Within HSE06 ΔSCF on r2SCAN geometries, an In atom (with a share of the trapped electrons; neighbours O at 2.12, 2.14, 2.27 and 2.44 Å; nearest metal In at 2.81 Å; 1.73 Å from the defect) at an O vacancy (charge 0; the missing O was bonded to 2 In and 1 Zn; nearest metals In at 1.7 Å, In at 2.0 Å, Zn at 2.6 Å, Ga at 3.4 Å and Ga at 3.7 Å) in a-InGaZnO₄ (remark: not checked against measurements; a learned potential made the glass) is found to have an In 3d XPS binding energy shift vs. the mean over In atoms in the defect-free film of -0.23 eV.

An O atom (bonded to 3 In; to 4 In without the defect; 3.36 Å from the defect) at interstitial H (charge +1; as a hydroxyl; nearest metals In at 2.5 Å, In at 2.7 Å, In at 2.7 Å, Ga at 2.8 Å and Ga at 2.9 Å) in amorphous In-Ga oxide (In:Ga = 3:1) was studied in DFT-r2SCAN (remark: not checked against measurements; a learned potential made the glass; includes a lasting rearrangement of the glass; without the cell's charged background, about 0.2 eV higher per unit of positive charge; with the core hole its sign may differ), where its initial-state chemical shift of the O 1s binding energy from its mean in the defect-free film equals 0.27 eV and its O 1s binding energy shift without final-state effects, relative to the same atom in the absence of the defect equals -0.25 eV.

Within rev-vdW-DF2, the surface reaction SiH₃OC(CH₃)(CHC(CH₃)(O))(ads) → acac(ads) + SiH₃(ads) on CsCl-type RuSi(110) with Ru/Si termination (acac: acetylacetonate) (remark: not checked against measurements; a lower, chelated state may have been missed) is found to have a ΔE of reaction with adsorbates at infinite separation of 0.25 eV.

Pca2_1 HfO₂:(Y,Ge) with 12.5% Y and 6.25% Ge on the cation sublattice and 3.12% charge-compensating V_O on the O sublattice (zero stress, one Hf₂₆Y₄Ge₂O₆₂ SQS supercell, coherent switching path through the t-phase) was studied in r2SCAN+rVV10 (remark: not checked against measurements; the tetragonal structure is distorted; the reversed state isn't stable), where its ΔE‡ to reach the t phase equals 31.5 meV per formula unit.

Within LC-ωPBE-D3(BJ)/SMD//B3LYP-D4 with no outer waters and a literature proton hydration energy, the addition of H⁺ and Cl⁻ to neutral [MoCl(OH)₃(H₂O)₂] in water to form [MoOCl₂(H₂O)₃] with elimination of H₂O (remark: not checked against measurements, and ωB97M-V/SMD's mean absolute error on binding constants is 8.1 log units) is found to have a log_10 K (25 °C) of 7.5.

Within DFT-PBEsol, amorphous Ir₈₀Si₂₀ (a-Ir₈₀Si₂₀) (melt-quench model) (remark: a learned potential made the glass) is found to have a Fermi-level density of states of 0.83 states/(eV atom).

the gas-phase dissociation Si(SiMe3)Cl2 → SiCl2 + SiMe3 was studied in r2SCAN-D4//ωB97X-D3(BJ) (remark: not checked against measurements), where its bond dissociation energy (BDE) at 0 K equals 1.92 eV.

a gallium dangling bond back-bonded to three arsenic atoms near the interface of HfO₂ with the (110) surface of GaAs (in GaAs, 0.9 Å from interface 2 (lower (110) face of GaAs, against HfO₂)) was studied in DFT-HSE06 (remark: one site in one model; this method failed its lab check on Si and SiC), where its trap energy ET − Ev in GaAs band-edge reference, vertical transition +1 → 0 equals 1.70 eV, its lattice relaxation energy following the vertical +1 → 0 transition equals 0.58 eV, its trap energy ET − Ev in GaAs band-edge reference, vertical transition 0 → +1 equals 0.45 eV, its lattice relaxation energy following the vertical 0 → +1 transition equals 0.66 eV and its configuration-coordinate difference ΔQ between the +1 and 0 charge states equals 5.2 amu^½ Å.

Ta(CH3C(CH2)(CH3)N)(N(CH3)2)3 adsorbed on Si-terminated TaSi2(10-12) was studied in rev-vdW-DF2, where its longest intra-adsorbate C-N bond length equals 1.49 Å.

Within DD-PBE0 on HSE06 geometries, Moᵢ in diamond cubic silicon in Fd3̄m (charge +1, spin 1/2, about C3v symmetry, nucleus: Mo with 10 Si at 2.43 to 2.80 Å, part of the defect and with the most spin) (remark: not checked against measurements; sensitive to the k-mesh) is found to have a CQ(⁹⁵Mo) of -1.24 MHz.

the gas-phase dissociative ionization e⁻ + Pt(PF3)2 → Pt(PF3)⁺ + PF3 + 2 e⁻ was studied in r2SCAN-D4//ωB97X-D3(BJ) (remark: not checked against measurements), where its thermodynamic threshold (T = 0 K) equals 10.86 eV.

The etch reaction LiF(s) + pyridine(g) → LiF(py)(g) (py = pyridine) of bulk LiF in Fm-3m was studied in ωB97M-V//r2SCAN+rVV10 (remark: only r2SCAN+rVV10 has a lab check's verdict), where its overall reaction energy, normalized per atom removed equals 1.97 eV.

the perovskite modification of BaSnO₃ ((001) layer biaxially strained by 0%, I4/mcm space group, pseudocubic a axis no longer than b) was studied in DFT-PBEsol (remark: the same calculation in r2SCAN+rVV10 missed its lab check; its symmetry isn't settled; the gap is narrow, which makes responses unsure; r2SCAN+rVV10 missed a lab check of how strain shifts anatase's soft mode), where its relative weight of the soft mode in the phonon part of the permittivity (E ∥ a) equals 0.36, its relative contribution of the soft mode to the lattice dielectric constant along b equals 0.38 and its soft-mode fraction of the ionic dielectric constant along c equals 0.39.

Within CCSD(T)//ωB97X-D3(BJ), the gas-phase dissociative electron attachment e⁻ + AgS → Ag + S⁻ (remark: not checked against measurements) is found to have a thermodynamic threshold (T = 0 K) of 0.20 eV.

palladium cluster (n = 4) on a bare TiN(100) substrate (lowest-energy 3D or upright configuration) was studied in r2SCAN+rVV10, where its d_min(Pd-Pd) in the cluster equals 2.58 Å, its nearest-neighbour distance to surface N equals 2.02 Å, its qB(cluster) equals -0.91 e, its cluster net spin magnetic moment from Hirshfeld analysis equals 0.0 μ_B and its adhesion energy from a single-point free-cluster reference at the supported geometry (positive if bound) equals 6.87 eV.

Within DD-r2SCAN, a P_Si-C_Si pair in β-silicon nitride (most stable geometry for each charge state) (remark: not checked against measurements) is found to have a lowest principal value of the elastic dipole tensor for q = -1, EF = E_VBM (positive = expansive) of -13.6 eV, a middle eigenvalue of the elastic dipole tensor, charge state -1, EF at the valence band maximum (positive for lattice expansion) of -13.4 eV and a most positive principal value of the elastic dipole tensor for charge state -1, Fermi level pinned at the VBM (positive for an expansive defect) of 0.5 eV.

The reaction [C2H4S]H* + RuO4 → [C2H4S]ORuO2(OH)* at a full inhibitor layer of ethanethiol (bound by EtSH → C2H5S* + ½ H2; 6.1 per nm²) on clean copper (111) surface (1.48 nm² surface unit cell, gas-phase pressure of 10 Pa) was studied in transition-state theory on optB88-vdW//r2SCAN+rVV10 (remark: not checked against measurements; a product has no bond to the surface, and might desorb; each molecule is taken to wait as the bound ion; other bonds change too; with estimated vibrations), where its log10 kr (reverse reaction, kr in s⁻¹) at 250 °C equals -2.7.

An O atom (in ClMoO2; bonded to Mo, and to Hf of the surface; O-Mo 1.72 Å, O-surface Hf 2.29 Å) of the adsorbed product of the step MoO2Cl2 → MoO2Cl* + Cl* on bare monoclinic HfO2(-111) (coverage 0.76 per nm²) was studied in r2SCAN ΔSCF on r2SCAN+rVV10 geometries (remark: its lab check passed, but had no case like this; the product may have lower forms), where its O 1s BE (vs. E_vac of the adsorbate-free surface, one-point calibration to experiment) equals 536.96 eV, its O 1s binding energy shift relative to the substrate peak equals 1.48 eV, its initial-state term of ΔEB(O 1s) relative to the substrate line equals 1.72 eV and its screening component of the substrate-referenced oxygen 1s binding-energy shift equals -0.24 eV.

the TiI₄/Si₃H₈ thermal ALD process for TiSi₂ on Si-terminated TiSi₂(111) (C54 phase) (doses: 10 Pa for 2 s then 100 Pa for 10 s, with 5 s purges) was studied in a mean-field microkinetic model on rev-vdW-DF2 (worse than guessing on published processes) (remark: this model missed its lab check; saturation is unsure, as dense layers rebuild the surface; no growth of TiSi2; that may be false, as this functional puts deposition too far uphill), where its net GPC (Si, 100 °C) equals 0.00 atoms/nm², its net GPC (Ti, 100 °C) equals 0.00 atoms/nm², its net GPC (Si, 200 °C) equals 0.036 atoms/nm², its net GPC (Ti, 200 °C) equals 0.018 atoms/nm², its net GPC (Si, 300 °C) equals 0.095 atoms/nm² and its net GPC (Ti, 300 °C) equals 0.048 atoms/nm².

Within r2SCAN + spin-orbit coupling + Boltzmann transport with a constant relaxation time, ScAg₄ in I4/m (r2SCAN-relaxed structure) (remark: the same calculation in r2SCAN missed its lab check on Hall coefficients for a constant mean free path; a component's sign depends on the scattering that is assumed) is found to have an ordinary Hall coefficient R0 at 295 K in a weak field parallel to a (negative for electron-like carriers) of 0.891 ×10⁻¹⁰ m³/C, a low-field ordinary Hall coeff. (295 K, B ∥ c, n-type negative) of -0.950 ×10⁻¹⁰ m³/C and an ordinary Hall coefficient R0 in the weak-field limit at 295 K, averaged over directions (negative for electron-like carriers) of 0.277 ×10⁻¹⁰ m³/C.

the gas-phase dissociative ionization e⁻ + ZrCl2(NH2)2 → ZrCl2(NH2)⁺ + NH2 + 2 e⁻ was studied in B2GP-PLYP-D3(BJ)//ωB97X-D3(BJ) (remark: not checked against measurements), where its thermodynamic threshold (T = 0 K) equals 11.36 eV.

Within DFT-r2SCAN, the Σ3 (111)[1-10] symmetric tilt grain boundary in diamond-cubic Ge (remark: not checked against measurements) is found to have a grain-boundary energy, γGB of 0.034 J/m² and a GB excess volume per unit area of 0.01 Å.

Si substituting for Hf near the a-HfO₂/a-InGaZnO₄ interface (layer: amorphous HfO₂, distance from interface 2: 2.5 Å, bonded atoms: 6 O) was studied in HISS (remark: one site in one model; a metastable level in HSE06; the glass itself may hold the carrier; includes a wider rearrangement of the stack; the same calculation in HSE06 missed its lab check), where its ε(+2/+1) − E_VBM, a-InGaZnO₄ equals 2.58 eV.

Within PBEsol on r2SCAN geometries, Al_N in divanadium nitride in P3̄1m (lowest of the nonequivalent sites, elemental-reference or zero-vacancy-energy bounds for the rich limits, equilibrium with other compounds disregarded) (remark: not checked against measurements) is found to have a solution energy of Al under V-rich conditions, relative to bulk Al of 4.14 eV and a solution energy of Al under N-rich conditions, relative to bulk Al of 7.51 eV.

the vapor-phase conversion of TaF₅ and SiH₂Cl₂ into TaClF₄ and SiH₂ClF by exchange of ligands was studied in transition-state theory with Eckart tunneling on ωB97M-V//ωB97X-D3(BJ) (remark: not checked against measurements), where its common logarithm of the high-pressure limiting rate coefficient in cm³ molecule⁻¹ s⁻¹ at 100 °C equals -19.1, its common logarithm of the high-pressure limiting rate coefficient in cm³ molecule⁻¹ s⁻¹ at 200 °C equals -18.2, its common logarithm of the high-pressure limiting rate coefficient in cm³ molecule⁻¹ s⁻¹ at 300 °C equals -17.5 and its common logarithm of the high-pressure limiting rate coefficient in cm³ molecule⁻¹ s⁻¹ at 400 °C equals -17.0.

A V_Ga-Fe_Ga pair in wurtzite gallium nitride (charge -2, spin 3, about C1 symmetry, nucleus: Ga with 4 N at 1.86 to 1.98 Å, 3.13 Å from the atom with the most spin, mean of 2 alike) was studied in DFT-HSE06, where its nuclear quadrupole coupling constant (NQCC) of gallium-69 equals -24.5 MHz, its EFG asymmetry parameter η equals 0.18, its spin density integrated over the atom's Voronoi cell equals 0.021 electrons, its site-projected net spin of s character (PAW sphere) equals 0.004 electrons, its p-projected spin magnetization within the atom's PAW sphere equals 0.011 electrons and its integrated d spin density inside the atomic PAW sphere equals 0.008 electrons.

9R Li in R-3m ((11-20) top surface, current along [1-100], single crystal with fully diffuse surfaces) was studied in r2SCAN + a Boltzmann size-effect model (remark: not checked against measurements), where its square-wire resistivity at 295 K and 5 nm linewidth equals 32.1 uOhm cm, its square-wire resistivity at 295 K and 10 nm linewidth equals 20.3 uOhm cm and its square-wire resistivity at 295 K and 20 nm linewidth equals 14.5 uOhm cm.

Within DFT-PBEsol, Zr substituting for Al at the Σ9 (221)[1-10] symmetric tilt grain boundary in CsCl-type NiAl (1 Zr/(0.25 nm² GB), tension ⊥ GB, T = 0 K, fixed lateral cell, 56-site bicrystal, min. width 4.0 Å, GB–GB distance 14 Å, ε vs. clean bicrystal length, tension > 0) (remark: a lower structure of the boundary may exist; not fully relaxed) is found to have a normal stress σ at a strain of 25.5% of 13.9 GPa and a normal stress σ at a strain of 27% of 13.6 GPa.

Within r2SCAN+rVV10, the removal of one surface atom as Al(g) on initially bare Al(110), after adsorbing 1.1 I per nm² (0.90 nm² cell) (remark: not checked against measurements; an upper bound) is found to have an energy required for removal at the least strongly held site found, any ligands being taken from the surface of 3.86 eV.

Within LAK on r2SCAN geometries, an In atom (bonded to 4 O and 1 H; to 5 O without the defect; 2.06 Å from the defect) at an O vacancy holding two H (charge 0; as two H on metals; the missing O was bonded to 4 In; nearest metals In at 2.2 Å, In at 2.2 Å, In at 2.2 Å, In at 2.3 Å and In at 3.7 Å) in amorphous indium gallium zinc oxide with an atomic ratio of In:Ga:Zn = 4:1:1 (remark: such values missed their lab check, which had only other elements; a learned potential made the glass; includes a lasting rearrangement of the glass) is found to have a ¹¹⁵In C_Q of 287 MHz.

Within non-spin-polarized r2SCAN+rVV10//rev-vdW-DF2 in VASP, the reaction PH2* → PH* + H* on RhAl(110) (remark: the same calculation in rev-vdW-DF2 missed its lab check; these minima needn't be the lowest) is found to have an ETS − E_min, with min the local minimum just before the transition state of 0.074 eV and a reverse reaction barrier, Eb,rev, from the minimum reached by downhill relaxation from the TS to the product side of 0.323 eV.

Within r2SCAN + T-matrix and Boltzmann transport, Ni_B in cubic boron arsenide in F4̄3m (1 × 10^20 defects per cm^3, each with charge -1 and 2 unpaired electrons, no phonon scattering by free carriers) (remark: this method missed its lab check on dopants that give free carriers; leaves out scattering by the defect's spin or reorientation) is found to have a loss of lattice thermal conductivity (LTC) at 300 K of 94 % and an additional thermal resistivity at 300 K of 10 m K/kW.